First-principles data

Compound & Space group & Method & Harmonic average of the effective mass of holes over crystal directions [m₀] \\
\hline
Te₂AsPCl₂ & Cm & OFR2 & 0.671 \\